First-principles data

crystal; case; theory; remark; result
gaseous GaMe2(iBu); name: isobutyldimethylgallium; PBE0-D3(BJ)//ωB97X-D3(BJ); -; IE_v 8.75 eV
gaseous GaCl2(NC4H8); name: dichloro(pyrrolidino)gallium; PBE0-D3(BJ)//ωB97X-D3(BJ); -; IE_v 8.52 eV
gaseous RuO2; name: ruthenium dioxide; PBE0-D3(BJ)//ωB97X-D3(BJ); -; IE_v 10.18 eV
gaseous TeH(vinyl); name: hydrido(vinyl)tellurium; CCSD(T)//ωB97X-D3(BJ); not checked against measurements; "IE_v 8.36 eV; first adiabatic ionization energy 8.23 eV"
gaseous AsClBr; name: bromochloroarsenic; r2SCAN-D4//ωB97X-D3(BJ); not checked against measurements; "IE_v 8.60 eV; first adiabatic ionization energy 8.52 eV; EA_v 1.46 eV"
gaseous Sc(SiMe3)Cl2; name: dichloro(trimethylsilyl)scandium; B2GP-PLYP-D3(BJ)//ωB97X-D3(BJ); not checked against measurements; "IE_v 8.11 eV; IP_ad (cation rearranges during geometry optimization) 7.18 eV; EA_v 1.29 eV; adiabatic electron affinity (EA_a) 1.61 eV; VDE (anion) 1.87 eV"
gaseous GeH3(SiH3); name: (silyl)germane; r2SCAN-D4//ωB97X-D3(BJ); this method's mean absolute error is over its lab check's limit; IE_v 10.32 eV
gaseous Hf(CH2SiMe3)Cl3; name: trichloro(trimethylsilylmethyl)hafnium; B2GP-PLYP-D3(BJ)//ωB97X-D3(BJ); not checked against measurements; "IE_v 9.73 eV; IP_ad (cation rearranges during geometry optimization) 8.91 eV; EA_v 0.07 eV; adiabatic electron affinity (EA_a) 0.74 eV; VDE (anion) 1.83 eV"
gaseous MoCl3; name: molybdenum trichloride; ωB97M-V//ωB97X-D3(BJ); not checked against measurements; "IE_v 9.31 eV; first adiabatic ionization energy 9.11 eV; EA_v 1.77 eV; adiabatic electron affinity (EA_a) 2.52 eV; VDE (anion) 3.15 eV"
gaseous MnOBr2; name: dibromooxomanganese; r2SCAN-D4//ωB97X-D3(BJ); not checked against measurements; "IE_v 9.83 eV; IP_ad (cation rearranges during geometry optimization) 10.11 eV; EA_v 2.61 eV; adiabatic electron affinity (EA_a) 2.97 eV; VDE (anion) 3.85 eV"
gaseous ZrCl3(NMe2); name: trichloro(dimethylamido)zirconium; PBE0-D3(BJ)//ωB97X-D3(BJ); not checked against measurements; "IE_v 9.05 eV; EA_v 0.45 eV; adiabatic electron affinity (EA_a) 1.02 eV; VDE (anion) 1.63 eV"
gaseous TeO2F2; name: difluorodioxotellurium; r2SCAN-D4//ωB97X-D3(BJ); not checked against measurements; "IE_v 12.31 eV; first adiabatic ionization energy 11.97 eV; EA_v 2.04 eV; VDE (anion) 4.76 eV"
gaseous Zr(NEt2)4; name: tetrakis(diethylamido)zirconium; B2GP-PLYP-D3(BJ)//ωB97X-D3(BJ); not checked against measurements; "IE_v 7.06 eV; first adiabatic ionization energy 6.59 eV"
gaseous CH2I2; name: diiodomethane; ωB97M-V//ωB97X-D3(BJ); -; IE_v 9.26 eV
gaseous ZnHBr; name: bromohydridozinc; CCSD(T)//ωB97X-D3(BJ); not checked against measurements; "IE_v 10.69 eV; first adiabatic ionization energy 10.53 eV; adiabatic electron affinity (EA_a) 0.31 eV; VDE (anion) 1.41 eV"
gaseous SiF3I; name: trifluoroiodosilane; ωB97M-V//ωB97X-D3(BJ); -; "IE_v 10.69 eV; first adiabatic ionization energy 10.27 eV"
gaseous MoO2(Me-amd)2; name: bis(N,N'-dimethylacetamidinato)dioxomolybdenum; ωB97M-V//ωB97X-D3(BJ); not checked against measurements; "IE_v 7.77 eV; first adiabatic ionization energy 7.39 eV; adiabatic EA with rearrangement of the anion 0.96 eV; vertical detachment energy (VDE) of the structurally rearranged anion 1.94 eV"
gaseous Se(SiMe3)2; name: bis(trimethylsilyl)selenium; CCSD(T)//ωB97X-D3(BJ); not checked against measurements; "IE_v 8.37 eV; first adiabatic ionization energy 7.97 eV"
gaseous SeF2; name: selenium difluoride; CCSD(T)//ωB97X-D3(BJ); not checked against measurements; "IE_v 10.03 eV; first adiabatic ionization energy 9.87 eV; EA_v 0.16 eV; VDE (anion) 3.29 eV"
gaseous Zr(allyl)Cl3; name: (allyl)trichlorozirconium; B2GP-PLYP-D3(BJ)//ωB97X-D3(BJ); not checked against measurements; "IE_v 9.10 eV; first adiabatic ionization energy 8.46 eV; EA_v 0.93 eV; adiabatic electron affinity (EA_a) 1.56 eV; VDE (anion) 2.01 eV"
gaseous SiH(NHtBu)2; name: bis(tert-butylamido)hydridosilicon; ωB97M-V//ωB97X-D3(BJ); not checked against measurements; "IE_v 6.54 eV; first adiabatic ionization energy 5.10 eV; EA_v 0.27 eV; adiabatic electron affinity (EA_a) 1.10 eV; VDE (anion) 1.72 eV"
gaseous RuCl2(NH2); name: amidodichlororuthenium; CCSD(T)//ωB97X-D3(BJ); not checked against measurements; "IE_v 8.66 eV; first adiabatic ionization energy 8.58 eV; EA_v 1.90 eV; adiabatic electron affinity (EA_a) 2.56 eV; VDE (anion) 2.86 eV"
gaseous HfBr(NMe2); name: bromo(dimethylamido)hafnium; r2SCAN-D4//ωB97X-D3(BJ); "not checked against measurements; the spin-orbit correction may lower a closed shell slightly too much"; "IE_v 6.71 eV; first adiabatic ionization energy 6.32 eV; EA_v 0.56 eV; adiabatic electron affinity (EA_a) 0.66 eV"
gaseous SiF4(NHMe2); name: (dimethylamine)tetrafluorosilicon; ωB97M-V//ωB97X-D3(BJ); not checked against measurements; "IE_v 11.67 eV; adiabatic ionization energy (AIE) with the cation as a loose complex of fragments 8.53 eV"